{"formula": "NaH6SeO6F", "sg": "R3, rhombohedral", "xc": "DFT-LDA", "calculated smallest direct gap [eV]": 3.140}
{"formula": "β-Mg3As2", "case": "-2% isotropic strain within the (10-10) plane", "xc": "PBE+D3(BJ)", "calculated smallest direct gap [eV]": 0.866, "measured": "unstrained Mg3As2 (cubic, Ia-3): band gap 2.6 eV"}
{"formula": "Si3As4", "sg": "P31c, trigonal", "case": "-3.6% isotropic strain within the (0001) plane", "xc": "PBE+D3", "calculated smallest direct gap [eV]": 0.317}
{"formula": "cubic PbCsBr3", "sg": "Pm-3m, cubic", "xc": "WC", "calculated smallest direct gap [eV]": 1.363}
{"formula": "BiSbS3", "sg": "C2/m, monoclinic", "xc": "PBE+D3(BJ)", "calculated smallest direct gap [eV]": 0.269}
{"formula": "TiHfO4", "sg": "P21, monoclinic", "xc": "DFT (PBE)", "calculated smallest direct gap [eV]": 2.607}
{"formula": "CaGaSiH", "sg": "P3m1", "case": "on the lattice of CaGaGeH", "xc": "WC", "calculated smallest direct gap [eV]": 0.957}
{"formula": "SnSi2O6", "sg": "C2, monoclinic", "xc": "GW (G0W0 from PBE)", "calculated smallest direct gap [eV]": 6.343}